Simulation summary

With rev-vdW-DF2, we obtain for a single Mo adatom on Mo(110), with half a layer of O in threefold hollows (2×1) (remark: the same calculation in r2SCAN+rVV10 missed its lab check on barriers; the adatom is metastable, as it's lower once it enters or rearranges the surface; it may sink or react before it hops) an activation energy for adatom hopping along the easiest direction of 0.954 eV and an activation energy for surface diffusion by hopping, second-lowest-barrier direction of 1.052 eV.
With r2SCAN with HSE06 band edges, we obtain for interstitial Co in 3C-SiC (Δμ_i = 0 for all elements, relative to the elemental phases) (remark: a lower state may be missing; not checked against measurements) a formation energy with the Fermi level at midgap of 4.33 eV and a favored charge state for the Fermi level at the gap center of 1 e.
Calculations on Y on Si's site in alpha-quartz SiO2 (P3221) (charge -1, atom: O with 1 Si at 1.57 Å and 1 Y at 2.09 Å, 2.1 Å from the defect) with DFT-r2SCAN yield an O Bader charge q (ground state) of -1.53 e and a change in O Bader charge relative to the perfect crystal of 0.09 e.
Calculations on a 4-atom W cluster on monolayer WSe2 (lowest form found, unreacted with the surface) with rev-vdW-DF2 (remark: the same calculation in r2SCAN+rVV10 missed its lab check) yield a formation energy per atom with respect to bulk metal of 3.85 eV and a per-atom atomisation energy of the adsorbed cluster into gas-phase atoms, leaving the clean slab of 4.88 eV.
With r2SCAN+rVV10, we obtain for interstitial Cl in γ-InSe (R3m) a Bader charge of the Cl atom in charge state +1 of -0.73 e and a Bader charge of the Cl atom in charge state -1 of -0.80 e.
Calculations on the gas-phase ion-pair formation e⁻ + GeH3(NCO) → GeH3⁺ + NCO⁻ + e⁻ with PBE0-D3(BJ)//ωB97X-D3(BJ) (remark: not checked against measurements) yield a thermochemical threshold at 0 K of 8.71 eV.
Calculations on LiTaO3 (R3c) (LiNbO3-type structure, in compression along [10-10], other stresses relaxed) with DFT-r2SCAN yield a Li-O bond length (most elongated or least shortened bond) under a compressive strain of 0% of 2.034 Å, a Li-O bond length (most elongated or least shortened bond) under a compressive strain of 0.8% of 2.033 Å, a Li-O bond length (most elongated or least shortened bond) under a compressive strain of 2% of 2.029 Å, a Li-O bond length (most elongated or least shortened bond) under a compressive strain of 4% of 2.024 Å, a Li-O bond length (most elongated or least shortened bond) under a compressive strain of 6% of 2.023 Å and a Li-O bond length (most elongated or least shortened bond) under a compressive strain of 8% of 2.025 Å.
Calculations on Cl2 adsorbed on the bare (111) facet of Rh (coverage 1.01 per nm², reacted: split into 2 × Cl (on Rh), 1 Cl-Cl bond opened) with vdW-DF2 yield a shortest adsorbate–surface Cl–Rh distance of 2.54 Å.
With DFT-r2SCAN, we obtain for cubic NiAl (Pm-3m) ([111] compression with full transverse and shear relaxation) (remark: past the first instability in r2SCAN) an elastic strain energy per atom under a compressive strain of 12% of 258.6 meV per atom, an elastic strain energy per atom under a compressive strain of 14% of 378.0 meV per atom, an elastic strain energy per atom under a compressive strain of 16% of 530.3 meV per atom, an elastic strain energy per atom under a compressive strain of 18% of 720.8 meV per atom, an elastic strain energy per atom under a compressive strain of 20% of 955.8 meV per atom and an elastic strain energy per atom under a compressive strain of 22% of 1242.7 meV per atom.
With RPBE//rev-vdW-DF2, we obtain for the reaction Rh(CH3)Cl2* + H* → RhCl2* + CH4* on Al/Rh-terminated RhAl(110) a reaction barrier referenced to the separately adsorbed reactants of 0.76 eV.
Calculations on an O vacancy near the interface of SiO2 on Si3N4 (1.4 Å into the amorphous SiO2 from interface 2, at a site bonded to 2 Si) with DFT-HSE06 (remark: one site in one model; the defect moves or rebonds away from this site) yield a total spin magnetic moment (q = 0) of 0.00 μB and a shortest Si–Si internuclear distance across the vacancy with defect charge q = 0 of 2.89 Å.
Calculations on the initial uptake of isopropoxodimethylaluminium after the inhibitor (dimethylamino)trimethylsilane (100 Pa; a full layer wherever it stays) on clean W(110) surface versus an a-SiO2 surface with 4.1 OH groups per nm² (at 10 Pa precursor) with transition-state theory on r2SCAN+rVV10 (no better than guessing on published processes) (remark: this method missed its lab check on sticking probabilities; first steps on ideal surfaces, not a film's selectivity; one patch of a glass that a learned potential made; the limits are for a further step that takes 1 s or no time; the reference surface relaxed to a lower form; the slab has a lower form; this approach missed its lab check on selectivity; uptake on SiO2 is rough; uptake on W(110) is rough) yield a lower bound on log10(r_uptake on W(110) / r_uptake on SiO2) at 150 °C of 2.7, a lower bound on log10(r_uptake on W(110) / r_uptake on SiO2) at 250 °C of 2.7, an upper bound on log10 of the uptake-rate ratio, W(110) to SiO2, at 150 °C of 8.4 and an upper bound on log10 of the uptake-rate ratio, W(110) to SiO2, at 250 °C of 7.2.
Calculations on an In atom (bonded to 4 O and 1 H; to 4 O without the defect; 2.28 Å from the defect) at interstitial H (charge -1; as H on metal; nearest metals Ga at 1.6 Å, In at 2.3 Å, Zn at 2.7 Å, Ga at 3.0 Å and Ga at 3.0 Å) in amorphous InGaZnO4 of low density (4.75 g/cm³) with LAK on r2SCAN geometries (remark: such values missed their lab check, which had only other elements; a learned potential made the glass; usually not the lowest form at this charge; includes a lasting rearrangement of the glass) yield a ¹¹⁵In quadrupolar coupling constant C_Q of 255 MHz.
With r2SCAN+rVV10, we obtain for the reaction SnCl3* → SnCl2* + Cl* (decomposition of an adsorbed fragment; the group's Cl moves to a surface Si atom that is three or more bonds from its site, and its Sn atom bonds to a surface Si atom that is three or more bonds from its site) at the two atoms of one dimer (Si-SnCl3 and Si-Cl) on otherwise clean silicon (001)-(2×1) surface (lateral cell area of 2.36 nm²) (remark: the saddle covers only a later part of the step; the surface rearranged as it relaxed) a d(Cl–Si) at the TS (bond formed) of 2.10 Å, a d(Sn–Si) at the TS (bond formed) of 3.16 Å, a transition-state interatomic distance of the Sn–Cl bond broken in the reaction of 4.91 Å and a lower bound on the imaginary mode frequency at the first-order saddle point of 22 cm-1.
Calculations on an isolated neutral As–Cd atom pair (zero of energy at infinitely separated atoms, lowest electronic state obtained) with scalar-relativistic ωB97M-V (remark: not checked against measurements) yield a pair potential V(r) at r = 1.3 Å of 45.81 eV, a pair potential V(r) at r = 1.4 Å of 29.83 eV, a pair potential V(r) at r = 1.5 Å of 19.52 eV, a pair potential V(r) at r = 1.6 Å of 12.75 eV, a pair potential V(r) at r = 1.8 Å of 5.269 eV and a pair potential V(r) at r = 2 Å of 2.002 eV.
Calculations on bis(ethylbenzene)molybdenum adsorbed on a full inhibitor layer of butanal (bound by butanal → C4H7O* + ½ H2; 4.0 per nm²), less one molecule per cell, on bare W(110) surface (slab cell with a surface area of 1.48 nm²) with r2SCAN+rVV10 (remark: not checked against measurements) yield an E_ads of the molecule (negative = bound) of -1.12 eV.
With RPBE//r2SCAN+rVV10, we obtain for the reaction O(surface) + 2 HCl(g) → 2 Cl(surface) + H2O(g) on initially adsorbate-free β-Ga2O3(010) surface in a rearranged configuration, with O atoms replaced at an areal density of 5.1 nm⁻², each by 2 Cl (A = 1.37 nm² per surface cell) (remark: not checked against measurements; a rebuilt layer, which a real surface needn't reach) an integral reaction energy at this coverage, averaged from zero coverage of -1.13 eV and a mean reaction energy between 2.9 nm⁻² and this coverage of -0.61 eV.
Calculations on the reaction OH* + CF3COOH → O2CCF3* + H2O (surface group's replacement) on hydroxylated HfO2 (monoclinic) (-111), 2.3 terminal + 2.3 bridging OH/nm^2 (lateral cell area of 1.31 nm²) with r2SCAN+rVV10 (remark: a more strongly bound state lies off this path) yield a ZPE shift of the initial-state adsorption energy (before reaction) of 0.04 eV.
Calculations on surface decomposition of CH3C(CH)OH* to CH3C(CH)O* + H* on the Si termination of CoSi2(111) with RPBE//rev-vdW-DF2 yield an energy barrier for the surface reaction from the adsorbed initial state of 0.52 eV.
Calculations on transition state 2 of the aqueous-phase Si(OSiH3)2Cl-OSiH3 + HF reaction (Si–O scission, cluster model of SiO2) (3 further explicit waters, etchant at 1 mol/L, associative path; at this point: H transfer) with B3LYP-D4/C-PCM yield a Si–O_LG distance (LG: leaving group) of 1.847 Å and an imaginary frequency magnitude of 244 cm-1.
Calculations on orthorhombic Ga (Cmcm) ((011) single crystal, in-plane transport perpendicular to [100], fully diffuse surface scattering (p = 0)) with r2SCAN + a Boltzmann size-effect model (remark: the lattice has imaginary phonons at 295 K in one or more functionals) yield a film resistivity ρ at t = 5 nm, T = 295 K of 19.5 μΩ cm, a film resistivity ρ at t = 10 nm, T = 295 K of 14.6 μΩ cm and a film resistivity ρ at t = 20 nm, T = 295 K of 12.1 μΩ cm.
Calculations on an In atom (bonded to 6 O; to 5 O without the defect; 3.51 Å from the defect) at interstitial H (charge -1; as H on metal; nearest metals In at 1.8 Å, In at 2.0 Å, Ga at 2.1 Å, In at 2.6 Å and In at 3.5 Å) in amorphous InGaZnO_x (In/Ga/Zn molar ratio 4/2/3) with HSE06 on r2SCAN geometries (remark: such values missed their lab check, which had only other elements; a learned potential made the glass; usually not the lowest form at this charge; the sign means little, as η is near 1) yield a ¹¹⁵In quadrupolar coupling constant C_Q of -322 MHz.
Calculations on the reaction CoCp2 → Co(C5H5)* + C5H5* (CoCp2 = bis(cyclopentadienyl)cobalt) at a full inhibitor layer of butanethiol (bound by BuSH → C4H9S* + ½ H2; 6.1 per nm²), less one molecule per cell, on bare Cu(111) (1.48 nm² cell, gas at 10 Pa) with transition-state theory on optB88-vdW//r2SCAN+rVV10 (remark: not checked against measurements; a surface atom is drawn up, over an unknown barrier; from a constrained structure, not a true saddle; the final products' energy is unknown; with estimated vibrations) yield a log10 of the net turnover frequency in s⁻¹ at 150 °C, neglecting competing reactions of -37.3, a log10 of the net turnover frequency in s⁻¹ at 250 °C, neglecting competing reactions of -30.1 and a log10 of the net turnover frequency in s⁻¹ at 350 °C, neglecting competing reactions of -25.2.
With r2SCAN+rVV10, we obtain for MoCl5 adsorbed on a full inhibitor layer of butanethiol (bound by BuSH + OH* → C4H9S* + H2O; 3.0 per nm²), less one molecule per cell, on hydroxylated monoclinic ZrO2(-111), with 4.5 bridging OH per nm² (1.33 nm² cell) (remark: not checked against measurements) an E_ads of the molecule (negative = bound) of -2.29 eV.